First-principles data

crystal & space group & case & method & remark & result & measured \\
\hline
Y$_6$BS$_5$ & C2/m, monoclinic & neutral S interstitial, 36-atom supercell, elemental reference states & vdW-DF-cx & doubtful: it includes the strain energy of another functional's geometry & E$_f$ 0.57 eV & - \\
Mn3P & Cmcm & (001) surface, 3.4 Å film & HSE06 & not the ground state; doubtful: it includes the strain energy of another functional's geometry & surface energy per unit area 0.72 J m⁻² & - \\
Ca-Cu-Bi compound CaCuBi & F$\bar{4}$3m, cubic & (110) slab, thickness t = 9.3 Å & SOGGA & - & DOS near E$_F$ (about ±0.2 eV) 0.136 states/eV per atom & - \\
ilmenite-type CoTiO$_3$ & - & - & PBEsol & - & unit-cell parameter a 4.989 Å; unit-cell parameter c 13.80 Å; mass per unit volume 5.185 g/cm^3; avg. NN distance r$_{NN}$ 1.904 Å; minimum atomic pair distance r$_{min}$ 1.876 Å & a = 5.066, c = 13.918 Å (ilmenite type, 298 K, X-ray diffraction), density = 4.987 g/cm³ \\
CoPtSi (cobalt platinum silicide) & F$\bar{4}$3m, cubic & - & PBEsol & - & lowest zone-centre optic mode frequency (negative when imaginary) 232.4 cm^-1 & - \\
Ti-Al compound TiAl$_2$ & I4$_1$/amd, tetragonal & (001) slab, thickness t = 18.1 Å & WC & - & work function Φ 4.30 eV & - \\
MnFeGe (manganese iron germanide) & Pnma, orthorhombic & - & PET-OMat-S (machine-learned potential) & - & volume per atom 13.3 Å^3/atom & - \\
MgIrGe (magnesium iridium germanide) & P$\bar{6}$2m, hexagonal & - & PBEsol & - & DOS near E$_F$ (about ±0.4 eV) 0.334 states/eV per atom & - \\
tetragonal Rb$_2$TeI$_6$ & - & neutral I antisite on the Te site, 36-atom supercell & LDA & - & M$_{tot}$ per cell 1 μB; largest on-site spin moment 0.343 μB & - \\
Zr-Ti-Nb compound ZrTi$_2$Nb$_6$ & C2/m, monoclinic & (010) slab, thickness t = 9.2 Å & r²SCAN+SOC & doubtful: it includes the strain energy of another functional's geometry & surface energy per unit area 1.99 J m⁻² & - \\
ordered PbS$_{0.625}$Se$_{0.125}$Te$_{0.25}$ & P2/m, monoclinic & neutral Pb monovacancy (next to 3 S, 2 Se and 1 Te), 32-atom supercell, elemental reference states & r2SCAN & - & E$_f$ 2.37 eV & - \\
fluorite-type PtSn$_2$ & - & - & r2SCAN & - & DOS near E$_F$ (about ±0.2 eV) 0.317 states/eV per atom; average v$_F$ 9.340 10⁵ m/s & - \\
AcFI$_2$ & - & isolated sheet & r²SCAN+D4 & - & ionization potential 7.00 eV & - \\
ordered In$_{0.25}$Ga$_{0.75}$As$_{0.375}$Sb$_{0.625}$ & Fmm2, orthorhombic & neutral Ga antisite on the In site, 32-atom supercell, elemental reference states & LDA & doubtful: it includes the strain energy of another functional's geometry & E$_f$ 0.02 eV & - \\
In$_2$Ga$_4$AlSb$_7$ (indium gallium aluminum antimonide) & Imm2, orthorhombic & neutral Ga antisite on the In site, 28-atom supercell, elemental reference states & r2SCAN & - & E$_f$ -0.01 eV & - \\
HfTaSe$_3$Te & P3m1, trigonal & neutral Se monovacancy (site 1 of 3), 24-atom supercell, elemental reference states & r²SCAN+D3(BJ) & - & E$_f$ 4.15 eV & - \\